Calculated properties

compound; symmetry; case; theory; remark; result; experiment
Hg2SO4; P2/c; -; rev-vdW-DF2; -; orientationally averaged effective hole mass (harmonic average) 0.498 m_e; -
GeSc₂Te₄; -; 2D form; DFT-LDA; -; orientationally averaged effective hole mass (harmonic average) 0.251 m_e; -
ordered Hf₀.₂₅Zr₀.₅Ti₀.₂₅S₂; P4̄2m; -; DFT (PBE); doubtful; orientationally averaged effective hole mass (harmonic average) 0.797 m_e; -
rock-salt TlBr; Fm-3m; -; DFT (PBEsol); -; orientationally averaged effective hole mass (harmonic average) 0.348 m_e; TlBr (cubic, Pm-3m): hole mass = 0.7 m_e (polaron)
ordered Hf₀.₂₅Zr₀.₇₅O₂; P4̄m2; -4.5% biaxial strain in the (001) plane, other dimensions held; AM05; -; orientationally averaged effective hole mass (harmonic average) 1.058 m_e; -
ordered Sn₀.₂₅Ge₀.₇₅Se; Pm; +1.5% biaxial strain in the (001) plane, other dimensions held; rev-vdW-DF2; -; "orientationally averaged effective hole mass (harmonic average) 0.522 m_e; E_strain 2.857 meV/atom; average in-plane stress (σxx + σyy)/2 (tensile > 0) 1.281 GPa"; -
cubic aluminum phosphide; -; +1.6% biaxial strain in the (001) plane, other dimensions held; DFT (PBE); -; "orientationally averaged effective hole mass (harmonic average) 0.414 m_e; E_strain 5.913 meV/atom; average in-plane stress (σxx + σyy)/2 (tensile > 0) 2.800 GPa"; -
Mg3CdF8; Cmmm; +4.5% uniaxial strain along [100]; DFT (PBEsol); doubtful; orientationally averaged effective hole mass (harmonic average) 1.590 m_e; -
willemite-II Si3N4; I-43d; +3% uniaxial strain along [001]; GFN1-xTB (tight binding); doubtful; orientationally averaged effective hole mass (harmonic average) 2.443 m_e; -
ZnHfO₃; R3c; +4.5% shear strain between [11-20] and [0001]; optB88-vdW; doubtful; orientationally averaged effective hole mass (harmonic average) 2.071 m_e; -
ordered Ge₀.₂₅Si₀.₇₅; Cm; +1% uniaxial strain along [100]; GFN1-xTB (tight binding); -; "orientationally averaged effective hole mass (harmonic average) 0.256 m_e; E_strain 0.807 meV/atom; uniaxial normal stress (compression negative) 1.140 GPa"; -
YLuSi₂O₇; C2; -; DFT (PBE); -; orientationally averaged effective hole mass (harmonic average) 2.510 m_e; -
Ca₂InSbO₆; P4/mmm; -; DFT (PBEsol); doubtful: the gap is so narrow that the bands may be inverted; orientationally averaged effective hole mass (harmonic average) 0.614 m_e; -
Al4P2AsSb; P-42m; -; DFT-LDA; -; "orientationally averaged effective hole mass (harmonic average) 0.261 m_e; shear modulus (VRH average) 42.38 GPa; VRH-averaged elastic modulus E 107.0 GPa; elastic constant C11 114.2 GPa; elastic constant C12 55.63 GPa"; -
ordered Ba₀.₇₅Sr₀.₂₅Zr₀.₅Hf₀.₅O₃; I4mm; -; DFT (PBEsol); doubtful; orientationally averaged effective hole mass (harmonic average) 1.247 m_e; -
CuAu-ordered GaAs₀.₅P₀.₅; -; -3% biaxial strain in the (001) plane; PW91; -; "orientationally averaged effective hole mass (harmonic average) 0.133 m_e; E_strain 16.15 meV/atom; average in-plane stress (σxx + σyy)/2 (tensile > 0) -4.033 GPa"; -